## CeTi<sub>2</sub>O<sub>6</sub> (C2/c)
r2SCAN results
magnetic moment per atom: 0.0 Bohr magnetons per atom